First-principles data

| Compound | Space group | Case | Functional | Remark | Result |
|---|---|---|---|---|---|
| an adlayer of PF3 on Si-terminated IrSi(011) (axes b < a < c) | - | 1.57 nm² cell | optB88-vdW//rev-vdW-DF2 | not checked against measurements | mean adsorption energy per adsorbate at 0.6 per nm² (negative values mean binding) -1.26 eV; mean adsorption energy per adsorbate at 1.3 per nm² (negative values mean binding) -1.28 eV; mean adsorption energy per adsorbate at 1.9 per nm² (negative values mean binding) -1.28 eV; mean adsorption energy per adsorbate at 2.5 per nm² (negative values mean binding) -1.29 eV; mean adsorption energy per adsorbate at 3.2 per nm² (negative values mean binding) -1.23 eV; mean adsorption energy per adsorbate at 3.8 per nm² (negative values mean binding) -1.19 eV |
| α-Al2O3 | R-3c | Cr on Al's site, net spin 4 μB at charge -1 and 5 μB at charge -2 | r2SCAN | such values missed their lab check | ΔE$_{rel}$ at q = -1, initial geometry q = -2 1.83 eV; Huang–Rhys S of the final charge state -1 after a vertical transition at the geometry of charge state -2 42; energy of the effective phonon mode at charge -1, 1D configuration coordinate for the -1/-2 transition 38 meV; energy of the effective phonon mode at charge -2, 1D configuration coordinate for the -1/-2 transition 29 meV; spectral width of the emission at T = 0 K (h⁺ capture, initial q = -2) 0.65 eV |
| amorphous HfO2 with 6.7 OH per nm² | - | reaction [C6H5N]H* + Hf(NMe2)4 → [C6H5N]Hf(NMe2)3* + HNMe2 (Hf(NMe2)4 = tetrakis(dimethylamido)hafnium) at a full inhibitor layer of aniline (bound by aniline + OH* → C6H6N* + H2O; 4.2 per nm²), 1.19 nm² cell | r²SCAN+rVV10 | not checked against measurements; one patch of a glass that a learned potential made | overall energy change of reaction from isolated reactants to isolated products 1.03 eV |
| (110) face of bare molybdenum | - | ordered monolayer of the phosphonic acid C6H7O3P (R-PO(OH)2 → RPO3* + H2, R = phenyl), 4.77 molecules/nm², 2 per cell | rev-vdW-DF2 | - | avg. no. of bonds to substrate 5 per molecule; avg. bond length, adsorbate O to substrate Mo 2.25 Å |
| layered hexagonal (held flat) GaN with B on 4.17% of the cation sites | - | clamped to the wurtzite phase's (0001) plane at -2% biaxial strain, one quasi-random Ga46B2N48 cell | HSE06 on r²SCAN+rVV10 geometries | not checked against measurements | energy of the highest occupied state measured from the wurtzite film's, with the anions as the common reference -0.28 eV; lowest unoccupied level with respect to that of the wurtzite film, using the anions for alignment -0.36 eV |
| amorphous indium gallium oxide with an atomic In:Ga ratio of 3:1 | - | O atom (bonded to 1 In and 3 Ga; 3.10 Å from the defect) at interstitial H (charge +1; as a hydroxyl; nearest metals In at 2.8 Å, Ga at 2.9 Å, In at 2.9 Å, In at 3.1 Å and In at 3.1 Å) | r2SCAN | not checked against measurements; a learned potential made the glass; includes a lasting rearrangement of the glass; without the cell's charged background, about 0.2 eV higher per unit of positive charge; with the core hole its sign may differ | O 1s XPS binding energy shift (initial-state approximation) referenced to the mean of all O sites in the defect-free film 0.19 eV; initial-state contribution to the O 1s binding energy shift, referenced to the same atom with no defect present 0.03 eV |
| diamond-cubic Ge | - | point defect La$_\text{Ge}$ | DD-RSH-CAM | an unsure finite-size correction; spin-orbit coupling matters here, and is left out; less sure for a partly filled d or f shell; this method missed its lab check | (-1/+1) defect level above the top of the valence band 0.36 eV; (-1/+1) defect level below the bottom of the conduction band 0.35 eV |
| Si(100) 2×1 with both atoms of every dimer bearing one F | - | etch step F2(g) → F (on a further Si) + F (on its neighbour Ge and a further Si), with the surface's Ge-Si parted (the first reaction of F2 near the Si-Ge dimer bond of (*Ge)2(*GeF)SiF; Ge in place of three of the site's Si neighbours), periodic surface cell, 1.18 nm² in area | transition-state theory on RPBE//r²SCAN+rVV10 | r2SCAN+rVV10 missed its lab check on barriers; another bond may react more easily | log10 of the pseudo-first-order rate constant in s⁻¹ per free site, from the gas at 1 Torr and 25 °C -3.2; log10 of the pseudo-first-order rate constant in s⁻¹ per free site, from the gas at 1 Torr and 250 °C -0.4; log10 of the pseudo-first-order rate constant in s⁻¹ per free site, from the gas at 1 Torr and 600 °C 1.2 |
| transition state of the gas-phase reaction Hf(CH3O)(MeCp)2(CH3) + cyclo[NHSiH2NHSiH2] → Hf(NHSiH2NHSiH2OCH3)(MeCp)2(CH3) | - | singlet path, step 2 of 2; second reactant: a molecular model of a silazane ring of two Si; surface modeled: silicon nitride | ωB97X-D3(BJ) | - | Hf–O separation for the bond that undergoes scission in the reaction 2.80 Å; Hf–O Mayer BO (bond cleaved in the reaction) 0.11; Si–N separation for the bond that undergoes scission in the reaction 2.38 Å; Si–N Mayer BO (bond cleaved in the reaction) 0.31; Hf–N separation for the bond created by the reaction 2.15 Å; Mayer bond order (MBO) of the Hf–N bond created during the reaction 0.80 |
| amorphous InGaZnO4 of low density (5.53 g/cm³) | - | O atom (bonded to 2 In and 1 Zn; 3.16 Å from the defect) at an O vacancy holding two H (charge 0; as two H on metals; the missing O was bonded to 3 In and 1 Ga; nearest metals Ga at 1.9 Å, In at 2.3 Å, In at 2.4 Å, In at 2.8 Å and In at 3.6 Å) | r2SCAN | such values missed their lab check; a learned potential made the glass; includes a lasting rearrangement of the glass | ¹⁷O quadrupole coupling constant (C_Q) 5.41 MHz; EFG tensor asymmetry 0.29 |
| amorphous Si$_{3}$N$_{4}$ surface with 4.3 NH$_{2}$ nm⁻² and 4.3 NH nm⁻² | - | dicarbonyl(cyclopentadienyl)cobalt adsorbed, 1.16 nm² of surface per supercell | transition-state theory on r²SCAN+rVV10 | not checked against measurements; one patch of a glass that a learned potential made; the slab has a lower form | Arrhenius E$_{a}$ for molecular desorption at 250 °C 0.64 eV; lg(A/s⁻¹) for desorption of the undissociated molecule, T = 250 °C 17.0; log10 of the molecular desorption rate constant in s⁻¹ at 150 °C 9.3; log10 of the molecular desorption rate constant in s⁻¹ at 250 °C 10.8; log10 of the molecular desorption rate constant in s⁻¹ at 350 °C 11.8; log10 of the molecular desorption rate constant in s⁻¹ at 450 °C 12.5 |
| gas-phase reaction ZrF3Cl → ZrF2Cl + F | - | - | CCSD(T)//PBE0-D3(BJ) | not checked against measurements | bond dissociation enthalpy (BDE) at 298 K 641.9 kJ mol⁻¹ |
| clean C54 TiSi$_{2}$(001) surface | - | O atom (bonded to H and C, and to Ti of the surface) of intact adsorbed acetic acid, adsorbed at a surface density of 0.64 × 10¹⁴ per cm² | RPBE ΔSCF on r²SCAN+rVV10 geometries | its lab check passed, but had no case like this; the thin slab distorts; the surface is metastable, as it has a lower form | binding energy of the O 1s photoemission line (zero at the Fermi level, calibrated using one measured line) 533.79 eV |
| LiPdH | P4/mmm | - | PBEsol | - | cell parameter a 2.755 Å; cell parameter along the c axis 3.932 Å |
| bare tungsten(110) | - | reaction MoCl5 → MoCl4* + Cl* at a full inhibitor layer of trimethoxy(propyl)silane (bound by Si(nPr)(OMe)3 → SiC5H13O2* + CH2O* + ½ H2; 2.0 per nm²), less one molecule per cell,, A = 1.48 nm², P = 10 Pa | transition-state theory on rev-vdW-DF2//r²SCAN+rVV10 | not checked against measurements; from a constrained structure, not a true saddle; its electronic state is in doubt; other bonds change too; the product can fall back, so it assumes a further step that takes 1 s; the reference layer relaxed to a lower form; with estimated vibrations | lg(r$_{net}$ / s⁻¹) per site, competing pathways excluded, T = 250 °C -0.3; lg(r$_{net}$ / s⁻¹) per site, competing pathways excluded, T = 400 °C 0.0; lg(r$_{net}$ / s⁻¹) per site, competing pathways excluded, T = 550 °C 0.2 |
| reaction H2* + Cl* → HCl* + H* on Si-terminated ZrSi2(021) (axes c < a < b) | - | - | harmonic transition-state theory on optB88-vdW//rev-vdW-DF2 | the same calculation in rev-vdW-DF2 missed its lab check on barriers | log10 of the site-normalized forward rate constant in s⁻¹ at unit coverages, 200 °C -0.3; log10 of the site-normalized forward rate constant in s⁻¹ at unit coverages, 300 °C 2.1; log10 of the site-normalized forward rate constant in s⁻¹ at unit coverages, 400 °C 3.8; log10 of the reverse reaction rate per site in s⁻¹ at unit coverages and 300 °C 10.2 |
| H interstitial near the Si(110) interface with SiO$_{2}$ | - | 1.5 Å deep in the Si from interface 1, bonds to 2 Si at charge +1 vs. 1 Si at charge -1 | TASK | one site in one model; a metastable level in HSE06; its depth differs with its charge; the same calculation in HSE06 missed its lab check | ε(0/-1) − E$_{VBM}$, Si 0.55 eV |
| gaseous TeO | - | name: tellurium monoxide | ωB97X-D3(BJ) | - | zero-point vibrational energy 0.055 eV; vibrational constant ω$_{e}$ 881 1/cm |
| free-standing (10-11) film of 3 cation layers cut from hexagonal (P-3m1) La2O3 | - | orientation given in the axes of a 3.9 × 3.9 × 6.1 Å cell, both faces clean | LDA on r²SCAN+rVV10 geometries | not checked against measurements; the film left that phase as it relaxed, and what it became depends on the search | slab energy in excess of the bulk crystal divided by the total area of both surfaces 1.238 J/m^2; energy relative to the bulk hexagonal (P-3m1) phase 704.5 meV per cation; magnitude of the vacuum potential step across the slab 0.74 eV |
| the gas-phase dissociative electron attachment e⁻ + MoCl3(NMe2) → MoCl3 + NMe2⁻ | - | - | B2GP-PLYP-D3(BJ)//ωB97X-D3(BJ) | not checked against measurements | reaction threshold energy from thermochemistry at 0 K 2.62 eV |
| bond scission in Co(CO)$_{3}$(NO)* giving Co(CO)$_{3}$* and NO* on the Si-terminated (111) facet of CoSi$_{2}$ bearing 16.1 Si adatoms per nm² | - | slab area 1.12 × 10⁻¹⁴ cm² per cell | optB88-vdW//rev-vdW-DF2 | the same calculation in rev-vdW-DF2 missed its lab check on clean surfaces' barriers; the clean surface's value is doubtful; it binds differently on the clean surface | ΔΔE_TS (covered − clean, each vs. gas phase) 0.12 eV |
| In-Ga-Zn oxide (amorphous, 1:2:1 metal atomic ratio) | - | O atom (bonded to 2 In and 1 Ga; 3.66 Å from the defect) at interstitial H (charge -1; as H on metal; nearest metals Zn at 1.7 Å, Ga at 1.9 Å, Zn at 2.6 Å, Ga at 2.9 Å and In at 3.0 Å) | LAK on r²SCAN geometries | such values missed their lab check; a learned potential made the glass; usually not the lowest form at this charge; includes a lasting rearrangement of the glass | ¹⁷O quadrupole coupling constant (C_Q) 4.58 MHz |
| a 2-atom Pt cluster on graphene | - | lowest heaped or upright form | r²SCAN+rVV10 | - | shortest Pt-Pt distance in the cluster 2.33 Å; nearest-neighbour distance to surface C 2.26 Å; net Bader charge of the cluster -0.07 e; Σm_Hirshfeld over the cluster atoms (spin only) 1.7 Bohr magnetons; cluster–support adhesion energy, E$_{adh}$ (gas-phase cluster fixed in the adsorbed geometry as reference, positive for binding) 1.31 eV |
| Ar + Se system (two neutral atoms in free space) | - | energetically lowest electronic state obtained | scalar-relativistic r²SCAN | - | energy of the next electron configuration found above the lowest at 3.25 Å separation 0.13 eV |